Simulation summary

Ag2HgSnS2Se2 (#1) (P1 order with 50% unlike pairs) was studied in GGA-PBEsol, where its volume per atom equals 25.7 A^3/atom.
AsSe2 (#166) was studied in r2SCAN+D3(BJ), where its D(E) averaged from about 0.2 eV below to about 0.2 eV above E_F equals 0.510 states/eV per atom.
Fe3Al2 (Fdd2) (-0.8% biaxial strain in the (010) plane) was studied in GGA-PBEsol, where its volume per atom equals 11.9 A^3/atom.
Within GGA-PBEsol, mawsonite (Cu6Fe2SnS8) (remark: not the ground state) is found to have a D(E) averaged from about 0.4 eV below to about 0.4 eV above E_F of 0.460 states/eV per atom, a spin polarisation in the vicinity of the Fermi level of 21.66 % and a maximum atom-resolved spin moment of 2.169 μ_B.
Within WC, WCr4Mo2 (R-3m) is found to have a D(E) averaged from about 0.2 eV below to about 0.2 eV above E_F of 0.688 states/eV per atom.
CoNi3GeSi3 (#146) (-3% biaxial strain in the (0001) plane) was studied in HSE, where its volume per atom equals 10.9 A^3/atom.
PuPt3 (#123) was studied in PBEsol+SOC (remark: not the ground state), where its net magnetization equals 0.00 μB/atom.
Within LDA, CoAgInSb (#10) is found to have a D(E) averaged from about 0.2 eV below to about 0.2 eV above E_F of 0.626 states/eV per atom.